Computed values

* Ir2CoZn [P4mm]: r2SCAN meta-GGA density of states within about 0.2 eV of the Fermi level 0.773 states/eV per atom, mean Fermi velocity 3.556 10⁵ m/s, spin polarisation near the Fermi level -11.13 %, largest spin moment on one atom 1.670 μB
* CdHgZnS3 [P3m1], F_i⁰, calculated in a cell of 24 atoms: HSE06 hybrid DFT theoretical widest gap near the Fermi level 1.648 eV, theoretical gap between filled and empty levels 0.000 eV
* Sr2Pd4ZnP3 [C222], Au substituting for Pd (site 1 of 3), 1 in 12: DFT (PBEsol) density of states within about 0.4 eV of the Fermi level 0.455 states/eV per atom
* Zr3Pd5 [P4/mmm]: DFT (PBEsol) lowest optical phonon at the zone centre (negative if imaginary) 58.70 cm⁻¹
* Ta2WVS8 [P-6m2], Nb_Ta, on 1 of 6 sublattice sites: r2SCAN meta-GGA (remark: doubtful) net spin moment of the cell 6.441 μB
* copper(III) oxide (Cu2O3) [Cmmm], V_Cu⁰ (site 1 of 3), Cu-rich limit, 30-atom supercell: DFT (PBEsol) (remark: doubtful) formation energy 4.33 eV
* ordered InP0.8Sb0.2(010) slab [Cm], slab thickness = 6.4 Å: HSE06 hybrid DFT surface energy 0.63 J/m2
* RbSr2TaO5(010) slab [Immm], slab thickness = 9.4 Å: r2SCAN+D3(BJ)-ATM theoretical smallest direct gap 1.962 eV
* K2NaNbSe4, (100) film, about 12 Å thick (on the ordered crystal's own axes): HSE06 hybrid DFT ionization energy 6.15 eV
* MgPt5Al2 [I4/mmm]: r2SCAN+D3(BJ)-ATM (remark: doubtful: it includes the strain energy of another functional's geometry) formation energy -0.93 eV/atom
* Mn2FePt2Ni7 [Cmmm], V_Ni⁰ (next to 4 Mn, 4 Ni and 4 Pt), 24-atom simulation cell, with respect to the elemental phases: r2SCAN meta-GGA formation energy 1.71 eV
* Sc3GaO [P63/mmc], In substituting for Ga, 1 in 6: r2SCAN meta-GGA density of states within about 0.4 eV of the Fermi level 0.779 states/eV per atom
* ordered GaTe0.25Se0.25S0.5 [Pm], 2D sheet, 1-layer slab: DFT-LDA (remark: doubtful) electron affinity 4.14 eV
* CrWN2 [Cm], N_i⁰, 32-atom simulation cell, with respect to the elemental phases: DFT (PBEsol) formation energy 2.51 eV
* Sc4Ge2Sb [I-42d], Ga_Sb, on 1 of 4 sublattice sites: r2SCAN+SOC (remark: doubtful: it includes the strain energy of another functional's geometry) substitution energy 0.83 eV
* Hf6VBi2 [P31m], P_Bi, on 1 of 6 sublattice sites: HSE06 hybrid DFT density of states within about 0.4 eV of the Fermi level 0.549 states/eV per atom
* La3Ni7Cu2(100) slab [C2/m], slab thickness = 4.1 Å: r2SCAN+rVV10 surface energy 1.56 J/m2
* pyrite-type iron(II) fluoride, Cu_Fe, on 1 of 16 sublattice sites: DFT (PBEsol) net spin moment of the cell 61 μB, largest spin moment on one atom 3.563 μB
* calcium nitride chloride (Ca2NCl) [P6_3/mmc], (11-20) surface plane, slab thickness = 3.6 Å: MACE-MPA-0 (machine-learned potential) surface energy 0.67 J/m2
* Ca2FeReO6(010) slab [P2_1/c], slab thickness = 11.1 Å: DFT (PBEsol) (remark: doubtful) surface energy 1.17 J/m2
* MnCoPt2Ni2 [P2/m], (001) surface, 6.3 Å film: r2SCAN meta-GGA work function 4.90 eV
* hafnium disulfide (HfS2) [Fd-3m], O_i⁰, S-rich limit, 24-atom supercell: r2SCAN meta-GGA formation energy -0.85 eV
* MgPb4S2Se3 [R3m], (11-20) surface, 4.2 Å film: DFT-LDA (remark: doubtful: the cells may differ in a second way, such as a distortion that only some of them made, so their differences needn't come from the stated change) electron affinity 3.36 eV
* Lu2NbVO8 [I-4m2]: WC formation energy -3.13 eV/atom
* tetragonal strontium titanate [I4/mcm], Cd_Ti, on 1 of 8 sublattice sites: PET-OMat-S (machine-learned potential) substitution energy 9.76 eV
* ScZr2Bi(001) slab [Cmcm], slab thickness = 8.5 Å: HSE06 hybrid DFT density of states within about 0.2 eV of the Fermi level 0.739 states/eV per atom
* HfNbMn2 [Fm-3m], Mn_Hf⁰, calculated in a cell of 32 atoms: BEEF-vdW (remark: doubtful: the run may have ended in a false, metastable or unconverged electronic or spin state) density of states within about 0.4 eV of the Fermi level 0.885 states/eV per atom, spin polarisation near the Fermi level -3.04 %, net spin moment of the cell 1.458 μB, largest spin moment on one atom 0.362 μB
* Co3Si(101) slab [I4/mcm], slab thickness = 6.0 Å: PBEsol+DMFT largest lasting moment of a d shell in the paramagnet 0.621 μB, largest instantaneous moment of a d shell 1.540 μB, mass enhancement of the quasiparticles 1.931
* alpha-germanium telluride [R3m], Ag_Ge, on 1 of 16 sublattice sites: DFT (PBEsol) substitution energy 0.26 eV
* Mg5Ni3O8 [R-3m], neutral Mg vacancy (site 3 of 3), 32-atom cell: r2SCAN meta-GGA net spin moment of the cell 10 μB, largest spin moment on one atom 1.639 μB
* AgPd2AuO4 [P2/m], N_O (3-fold site), on 1 of 12 sublattice sites: r2SCAN meta-GGA lattice constant a 6.314 Å, lattice constant b 3.036 Å, lattice constant c 6.361 Å, mean distance from the doped site to its 3 nearest neighbours 1.953 Å, change in volume per atom 0.160 %
* SrNiSi [P4/nmm], Ni_i⁰, 24-atom simulation cell, with respect to the elemental phases: AM05 (remark: doubtful: it includes the strain energy of another functional's geometry) formation energy 0.61 eV